amorphous gallium-zinc oxide (5:1 Ga:Zn), Ga atom (bonded to 4 O; 3.55 Å from the defect) at an O vacancy holding one H (charge +1; as H on metal; the missing O was bonded to 3 Ga; nearest metals Ga at 2.0 Å, Ga at 2.4 Å, Ga at 2.5 Å, Ga at 3.1 Å and Zn at 3.5 Å) | r2SCAN (remark: not checked against measurements; a learned potential made the glass; without the cell's charged background, about 0.2 eV higher per unit of positive charge; with the core hole its sign may differ) | initial-state Ga 1s core-level shift (CLS) from the mean Ga binding energy in the defect-free film: 0.04 eV | initial-state ΔBE(Ga 1s) vs. the same atom without the defect: -0.10 eV
K + Hf system (two neutral atoms in free space), lowest electronic state found, relative to the separated-atom limit | scalar-relativistic r2SCAN (remark: not checked against measurements; lacks spin-orbit coupling, which matters here) | pair potential V(r) at r = 1 Å: 142.8 eV | pair potential V(r) at r = 1.1 Å: 93.95 eV | pair potential V(r) at r = 1.2 Å: 63.23 eV | pair potential V(r) at r = 1.3 Å: 43.20 eV | pair potential V(r) at r = 1.4 Å: 29.78 eV | pair potential V(r) at r = 1.5 Å: 20.47 eV
polar orthorhombic (Pca21) Hf0.5Zr0.5O2 with Al on 6.25% of the cation sites, Ga on 6.25% of the cation sites and compensating vacancies on 3.12% of the O sites, stress-free, one quasi-random Hf14Zr14Al2Ga2O62 cell, uniform polarization reversal with oxygen crossing the cation planes, through Pbcm | HSE06 on r2SCAN+rVV10 geometries (remark: not checked against measurements; the polar phase is strongly distorted; includes an atom's hop to another site) | ferroelectric switching energy barrier: 164.6 meV per formula unit
Si-O bond-breaking step in wet etching of low-k SiCOH (modeled by the Si(CH3)(OH)2-OH cluster) by HF in water, 3 extra explicit H2O, [etchant] = 1 M, associative pathway | DLPNO-CCSD(T)/CBS//B3LYP-D4 plus ωB97M-V/SMD solvation (remark: this method missed its lab check; the change with temperature is unreliable) | base-10 logarithm of the per-bond Eyring rate in s⁻¹ at 80 °C and an etchant concentration of 1 mol L⁻¹: -0.7
CH3C(C)(CH2)NH2/Co(0001) | rev-vdW-DF2 | nearest surface Co distance from adsorbate C: 1.85 angstrom | nearest surface Co distance from adsorbate N: 2.12 angstrom | length of the longest C-C bond within the adsorbed species: 1.57 angstrom | C–N bond distance in the adsorbate: 1.50 angstrom
H2/Mo(110) | r2SCAN+rVV10//rev-vdW-DF2 (remark: the same calculation in rev-vdW-DF2 missed its lab check on binding energies) | adsorption Gibbs free energy ΔG_ads(T, p) at T = 200 °C and p = 10 Pa, harmonic approximation: 0.45 eV | adsorption Gibbs free energy ΔG_ads(T, p) at T = 300 °C and p = 10 Pa, harmonic approximation: 0.64 eV | adsorption Gibbs free energy ΔG_ads(T, p) at T = 400 °C and p = 10 Pa, harmonic approximation: 0.83 eV
bare W(110) surface, ordered monolayer of the phosphonic acid C2H7O3P (R-PO(OH)2 → RPO3H* + ½ H2, R = ethyl), surface density 3.54 molecules per nm², 1 in each cell | rev-vdW-DF2 | average number of bonds to the surface: 2 per molecule | average adsorbate–substrate bond length d(O–W): 2.14 angstrom
hexagonal vanadium aluminum carbide in P6_3/mmc, #194, Cu at the Al position (Cu_Al) | PBEsol on r2SCAN geometries (remark: not checked against measurements) | defect formation energy of dissolved Cu, chemical potentials fixed by bulk Cu and bulk Al: 0.91 eV
Sn-substituted HfO2 (monoclinic, P21/c) with a Sn cation fraction of 6.25%, εxx = εyy = -2% referred to the polar phase's (001) plane, this phase's own lowest-energy orientation, one SQS realization, Hf30Sn2O64 | r2SCAN+rVV10 | mean Bader charge on Sn atoms: 2.62 e | mean Bader charge on Hf atoms: 2.72 e | mean Bader charge on O atoms: -1.35 e
gallium arsenide, Ru at the Ga position (Ru_Ga), M_tot = 1 μ_B at q = 0, M_tot = 2 μ_B at q = -1 | HISS (remark: the spin is unsure; such barriers missed their lab check, and real ones can be far lower) | Marcus activation energy for electron capture by the defect in charge state 0: 0.25 eV | activation barrier for capture of a hole at charge -1, Marcus model: 1.03 eV
H-covered Si(110) surface, apart from the reacting sites, reaction SiH3* → SiH* + H2(g) (elimination from an adsorbed fragment; the group's H leaves with one of its own H atoms) at two bonded surface atoms (Ge-SiH3 and Ge-H), 1.25 nm² surface cell | RPBE//r2SCAN+rVV10 (remark: not checked against measurements) | activation energy: 2.05 eV | reverse reaction barrier relative to the adsorbed product state: 0.26 eV
amorphous indium gallium zinc oxide with an atomic ratio of In:Ga:Zn = 2:1:3, Ga atom (bonded to 4 O at 1.84 to 1.86 Å), no defects, quench #2 | HSE06 on r2SCAN geometries (remark: such values missed their lab check; a learned potential made the glass) | quadrupole interaction constant C_Q of the ⁷¹Ga nucleus: -8.6 MHz
tetragonal dititanium nitride in P4_2/mnm, #136, migration of the Sn interstitial | r2SCAN | magnetic moment of Sn at the transition state: 0.0 μ_B | transition-state relaxation volume: 20.7 Å^3 | d_min(Sn-Ti) at the TS: 2.36 angstrom | d_min(Sn-N) at the TS: 2.61 angstrom
H2S adsorbed on α-cristobalite SiO2(101) with 4.9 Si-H per nm², not dissociated, surface concentration 0.61E14 cm-2 | RPA+rSE@PBEsol//r2SCAN+rVV10 (remark: not checked against measurements) | adsorption energy (negative if bound): -0.21 eV
4H-silicon carbide, Zn at the C position (Zn_C), 4H structure, hexagonal C lattice site, charge-neutral, spin moment 2 μB per defect, 1×10²⁰ defects per cm³, orientation-averaged | PBEsol (partly with r2SCAN force constants) + T-matrix and Boltzmann transport (remark: the same calculation in r2SCAN missed its lab check; leaves out scattering by the defect's spin or reorientation; may not be converged in the phonon mesh; from a small supercell, whose images affect the defect strongly; sensitive to a small gap between the defect's levels) | κ_lat(200 K): 176 W m-1 K-1 | κ_lat(400 K): 91.5 W m-1 K-1 | κ_lat(600 K): 66.5 W m-1 K-1
gaseous GeCl2(OiPr), name: dichloro(isopropoxo)germanium | B2GP-PLYP-D3(BJ)//ωB97X-D3(BJ) (remark: not checked against measurements; the ion is at best metastable) | adiabatic ionisation potential (AIP): 7.77 eV